With Meep, on r²SCAN with the gap of HSE06, we obtain for LiN₆TaZr₃ (space group #43) a wire-grid PER at 248 nm of 28.7 dB and a TM transmittance of the wire-grid polarizer at 248 nm of 47 %.
Calculations on In₂Nb₄O₁₁ (space group #167) with Meep, on r²SCAN with the gap of HSE06 yield a wire-grid PER at 248 nm of 55.0 dB and a TM transmittance of the wire-grid polarizer at 248 nm of 40 %.
With Meep, on r²SCAN+U with the gap of HSE06, we obtain for TaVO5 (space group Cc) a wire-grid PER at 248 nm of 33.3 dB and a TM transmittance of the wire-grid polarizer at 248 nm of 43 %.
With Meep, on r²SCAN, we obtain for Al₃Ta₅ (space group #115) a wire-grid PER at 248 nm of 29.9 dB and a TM transmittance of the wire-grid polarizer at 248 nm of 47 %.
Calculations on La3RuN4F (space group I4/mcm) with Meep, on r²SCAN+rVV10 yield a wire-grid PER at 248 nm of 35.0 dB and a TM transmittance of the wire-grid polarizer at 248 nm of 44 %.
Calculations on Cu₂O₈Pd₃ (space group #2) with Meep, on r²SCAN+U with the gap of HSE06 yield a wire-grid PER at 248 nm of 37.5 dB and a TM transmittance of the wire-grid polarizer at 248 nm of 43 %.
Calculations on 1T-LiS₂Ti with Meep, on r²SCAN yield a wire-grid PER at 248 nm of 46.7 dB and a TM transmittance of the wire-grid polarizer at 248 nm of 41 %.
With Meep, on r²SCAN, we obtain for AlTiN2 (space group R-3m) a wire-grid PER at 248 nm of 16.1 dB and a TM transmittance of the wire-grid polarizer at 248 nm of 57 %.
Calculations on La₆Ni₆P₁₆S (space group #8) with Meep, on r²SCAN yield a wire-grid PER at 248 nm of 35.1 dB and a TM transmittance of the wire-grid polarizer at 248 nm of 44 %.
Calculations on Ag₄AlCd₄Ga₃Se₆Te₆ (space group #1) (gap: HSE06, wavelength: 248, period: 100, width: 27, height: 150) with Meep, on r²SCAN with the gap of HSE06 yield a wire-grid PER at 248 nm of 49.6 dB and a TM transmittance of the wire-grid polarizer at 248 nm of 50 %.
With Meep, on r²SCAN+D4, we obtain for GeSb₄Se₄ (space group #164) a wire-grid PER at 248 nm of 19.2 dB and a TM transmittance of the wire-grid polarizer at 248 nm of 48 %.
With Meep, on r²SCAN+D4, we obtain for C₃Nb₂S₂Ta₂ (space group #166) a wire-grid PER at 248 nm of 42.9 dB and a TM transmittance of the wire-grid polarizer at 248 nm of 41 %.
With Meep, on r²SCAN+U with the gap of HSE06, we obtain for Ba₃HfSe₉Ta₂ (space group #194) (gap: HSE06, wavelength: 248, period: 100, width: 30, height: 150) a wire-grid PER at 248 nm of 29.9 dB and a TM transmittance of the wire-grid polarizer at 248 nm of 46 %.
With Meep, on r²SCAN with the gap of HSE06, we obtain for Ca₄MgSr₅Te₁₀ (space group #166) (remark: a lower bound) a wire-grid PER at 248 nm of 66.1 dB.
Calculations on LaNiSi (space group I41md) with Meep, on r²SCAN yield a wire-grid PER at 248 nm of 27.5 dB and a TM transmittance of the wire-grid polarizer at 248 nm of 44 %.